Q: What does LDA on r2SCAN+rVV10 geometries give for a free-standing (101) film of 5 cation layers cut from tetragonal (P42/nmc) HfO2 (indexed on a 3.6 × 3.6 × 5.2 Å cell, with 4 × (O replaced by 2 F) on each face per 45 Å² cell) (remark: not checked against measurements; it may have no barrier to the lower form; only metastable)?
A: The γ_surf (mean of both faces, relative to the crystal and free HF and H2O at 0 K) is -1.08 J m⁻² and the energy with respect to the bulk monoclinic (P21/c) phase and isolated HF and H2O molecules at 0 K is -185.9 meV per cation.

Task: estimate the ωB97X-D3(BJ) result for gaseous TiPh(OMe)3 (name: trimethoxo(phenyl)titanium).
Answer: zero-point energy 5.898 eV

Task: estimate the rev-vdW-DF2 result for CN adsorbed on Al/Ru-terminated RuAl(110) (simulation cell of 1.01 nm² in the surface plane) (remark: not checked against measurements; at best metastable in rev-vdW-DF2; a forced packing, past saturation).
Answer: mean energy of formation per adspecies at a surface density of 13.8 nm⁻², relative to CH4(g), NH3(g) and H2(g) 3.33 eV

Task: estimate the r2SCAN result for vacancy-mediated migration of vanadium in Os [P63/mmc, No. 194] (Os-site substitutional–vacancy pair, vacancy also on the Os site) (remark: this method missed its lab check on differences between solutes).
Answer: activation energy of diffusion with equilibrium vacancies 6.40 eV and extrinsic diffusion activation energy (fixed vacancy concentration) 3.12 eV

Task: estimate the BEEF-vdW on rev-vdW-DF2 geometries result for an ordered monolayer of the alcohol C8H18O (R-OH → RO* + ½ H2, R = octyl) on bare Au(111) (3.92 molecules per nm², 2 per cell) (remark: this kind of calculation missed its lab check; such changes were mostly too negative; without the herringbone reconstruction).
Answer: work function difference (coated minus uncoated) -0.56 eV

Task: estimate the r2SCAN+rVV10 result for a single Os adatom on bare InP(110) (remark: a lower site may have been missed; the adatom is metastable, as it's lower once it enters or rearranges the surface).
Answer: closest P separation at the energetically most favourable adsorption site 2.19 Å, adatom height at the lowest-energy site, relative to the outermost atom of the clean surface 0.86 Å, Bader partial charge at the energetically preferred site -0.25 e and magnitude of the Hirshfeld atomic spin population N↑ − N↓ of the adatom at the minimum-energy site 0.00 Bohr magnetons

Task: estimate the rev-vdW-DF2//r2SCAN+rVV10 result for the reaction HF(g) → HF(surface, split or whole) on α-quartz SiO2(10-10) with 7.6 vicinal silanols per nm², after adsorbing 1.5 HF per nm² (lateral cell area of 1.31 nm²) (remark: not checked against measurements).
Answer: avg. reaction energy, zero to current coverage -0.69 eV and mean ΔE_rxn from 0.8 nm⁻² up to this coverage -0.65 eV

Task: estimate the HSE06 result for As on Ge's site next to Bi on Ge's site in diamond-cubic Ge [Fd-3m] (in its lowest form at each charge).
Answer: ΔE_f (q = 0) at a hydrostatic volume change ΔV/V_0 = -1.5% 110 meV, ΔE_f (q = 0) at a hydrostatic volume change ΔV/V_0 = +1.5% -109 meV, strain-induced change in formation energy of the defect in charge state 0, most favourable orientation, (001) biaxial strain of -2% 172 meV, strain-induced change in formation energy of the defect in charge state 0, most favourable orientation, (001) biaxial strain of +2% -208 meV, strain-induced shift in formation energy for the lowest-energy defect orientation, uniaxial stress along [110], -1% strain, q = 0 28 meV and strain-induced shift in formation energy for the lowest-energy defect orientation, uniaxial stress along [110], +1% strain, q = 0 -65 meV

Task: estimate the HSE06 result for interstitial oxygen near the 4H-SiC(1-100)/SiO2 interface (5.5 Å into 4H-SiC from interface 2, bonded to 1 C + 1 Si at charge 0 and to 4 Si at charge -2) (remark: one site in one model; its depth differs with its charge; this method missed its lab check; includes rebonding).
Answer: mass-weighted atomic displacement on charge capture or emission, ΔQ (0/-2) 10.2 amu^½ Å

Task: estimate the harmonic transition-state theory on r2SCAN+rVV10//rev-vdW-DF2 result for the reaction Ru(tmm)(CO)3* → Ru(CH2C(CH)CH2)(CO)3* + H* on Ru(10-15) precovered with 8.9 CO per nm² (1.69 nm² cell, tmm: trimethylenemethane) (remark: the same calculation in rev-vdW-DF2 missed its lab check on clean surfaces' barriers; an adsorbed state may be short-lived; may be too fast, as any rise to the separated fragments isn't counted).
Answer: log10(k_f/s⁻¹) at 200 °C 2.5, log10(k_f/s⁻¹) at 300 °C 4.3 and log10(k_f/s⁻¹) at 400 °C 5.7

Q: What does r2SCAN+rVV10 give for Na/B co-substituted wurtzite ZnO with cation-site fractions of 16.7% Na and 16.7% B (zero pressure, one Zn32Na8B8O48 SQS)?
A: The volume per cation is 22.61 Å3, the c/a axial ratio is 1.600 and the average internal parameter u is 0.3753.

Task: estimate the r2SCAN+rVV10//rev-vdW-DF2 result for cyclo[CH2CH2CH2CHCH]* → cyclo[CH2CH2CHCHCH]* + H* on Si/Ti-terminated Ti5Si3(0001) (remark: not checked against measurements; run without spin, with rev-vdW-DF2's change with spin added; the program warned about an electronic state).
Answer: reaction energy relative to isolated adsorbed species, without coadsorbate interactions -0.88 eV

Q: What does rev-vdW-DF2 on r2SCAN+rVV10 geometries give for Sn adatom on free-standing 1H-MoTe2 monolayer with a Mo monovacancy (remark: not checked against measurements; leaving the opening costs more)?
A: The penetration barrier through the sheet from the most stable site is 1.82 eV.

Q: What does r2SCAN give for Ga_As in zinc blende GaAs [F-43m, No. 216] (net spin moment: 1 μB for charge -1, 0 μB for charge -2) (remark: this method missed its lab check)?
A: The (-/2-) level relative to the valence band maximum is 0.56 eV and the (-/2-) level's depth below the conduction band minimum is 0.40 eV.

Q: What does HSE06 give for Ta on Zr's site next to Y on Zr's site in monoclinic ZrO2 [P21/c] (charge -1, spin 1/2, about C1 symmetry, nucleus: Ta with 7 O at 2.01 to 2.24 Å, part of the defect and with the most spin) (remark: transition-metal guests' couplings missed their lab check; the orbital term is left out, and may be large; the isotropic part lacks core polarization; in a test radical the isotropic part was over 25% off the all-electron value)?
A: The axial component b of the ¹⁸¹Ta hyperfine tensor (A∥ = A_iso + 2b) is -64.9 MHz.

Task: estimate the r2SCAN with HSE06 band edges + a polaron self-interaction correction result for Nb_Ba in tetragonal BaTiO3 [P4mm, No. 99] (remark: the perfect host is probably unstable at 0 K; less sure for a partly filled d or f shell; the host's gap is unsure).
Answer: (3+/2+) level relative to the valence band maximum 2.44 eV and (3+/2+) level's depth below the conduction band minimum 0.87 eV

Q: What does DD-r2SCAN give for Sb_Y in C-type Y2O3 (yttrium site having 6 oxygen neighbours, mean distance 2.28 Å, excess of spin-up over spin-down worth 0 μB at charge +2 and 1 μB at charge +1) (remark: one charge is never the lowest (negative U))?
A: The (2+/+) level relative to the valence band maximum is 4.54 eV and the (2+/+) level's depth below the conduction band minimum is 2.27 eV.

Q: What does r2SCAN with HSE06 band edges give for Sc on Be's site in wurtzite BeO [P63mc] (remark: this method missed its lab check)?
A: The highest stable defect charge state is 1 e and the minimum stable charge q_min is -3 e.

Q: What does r2SCAN give for a Ga atom (with a share of the trapped electrons; neighbours O at 1.92 and 2.04 Å; nearest metal Zn at 2.68 Å; 2.22 Å from the defect) at an O vacancy holding one H (charge -1; as H on metal; the missing O was bonded to 1 In, 2 Ga and 1 Zn; nearest metals Zn at 2.1 Å, In at 2.2 Å, Ga at 2.2 Å, Ga at 2.8 Å and Zn at 3.1 Å) in amorphous In-Ga-Zn oxide (In:Ga:Zn = 1:4:1) (remark: such values missed their lab check; a learned potential made the glass; it may ionize in a larger cell; metals trap two of the electrons, and in HSE06 such forms are almost never as stable as charge +1; the sign means little, as η is near 1)?
A: The C_Q (e²qQ/h) of ⁷¹Ga is 33.3 MHz and the asymmetry parameter η of the electric field gradient tensor is 0.92.

Q: What does HSE06 give for substitutional Al on the P site in freestanding single-layer black phosphorus (remark: such sites, shapes and spins missed their lab check)?
A: The net spin magnetic moment (q = 0) is 0.0 Bohr magnetons, the nearest-neighbor Al–P distance in charge state 0 is 2.33 Å, the q_Bader(Al), charge state 0 is 2.00 e, the net spin magnetic moment (q = -1) is 1 Bohr magnetons, the nearest-neighbor Al–P distance in charge state -1 is 2.37 Å and the q_Bader(Al), charge state -1 is 1.68 e.

Q: What does DD-PBE0 give for O at an interstitial site in amorphous In-Zn oxide (In:Zn = 2:1 at. ratio) (site hosting a peroxide (O₂²⁻) unit at defect charge 0, one O lying 2.11 and 2.23 Å from two In atoms, the other 1.97 Å from Zn and 2.20 Å from In) (remark: a learned potential made the glass; not checked against measurements, and a related check on crystals missed; one site in one model; includes a lasting rearrangement of the glass)?
A: The (0/2-) level's depth below the conduction band minimum is 1.03 eV and the (0/2-) level relative to the valence band maximum is 1.59 eV.

Task: estimate the HSE06 result for Si on Hf's site near the interface of monoclinic HfO2(001) on amorphous SiO2 (5.8 Å into the monoclinic HfO2 from interface 1, at a site bonded to 7 O) (remark: one site in one model).
Answer: net spin polarization N↑ − N↓ in charge state 0 0.00 Bohr magnetons, shortest bond distance from the Si atom, to a neighbouring O, charge state 0 1.633 Å and q_IAO(Si), charge state 0 1.72 e

Task: estimate the ωB97X-D3(BJ) result for the transition state of the gas-phase protolysis MoCp2Cl2 + HI → MoCpCl2I + CpH (S = 1 pathway, step 2 of 2).
Answer: r_Mo–C (bond cleaved in the reaction) 2.37 Å, MBO of the Mo–C bond that breaks in the reaction 1.39, r_H–I (bond cleaved in the reaction) 2.93 Å, MBO of the H–I bond that breaks in the reaction 0.00, Mo–I separation for the bond created by the reaction 3.51 Å and Mayer bond index of the Mo-I bond that the reaction creates 0.43

Task: estimate the r2SCAN with HSE06 band edges result for Au_i in 3C-SiC [F-43m, No. 216] (remark: a lower state may be missing; the guest may have taken a host atom's site).
Answer: ZPL energy for electron capture by the +2 charge state 1.43 eV, Franck–Condon shift for electron capture at charge +2 0.27 eV, mean phonon energy of the q → q − 1 electron-capture transition with q = +2 77 meV, lower-bound Huang-Rhys factor for capture of an electron by the defect with charge +2 3.5, classical energy barrier to non-radiative electron capture by the defect in charge state +2 1.26 eV and emission FWHM at room temperature for electron capture in charge state +2 0.36 eV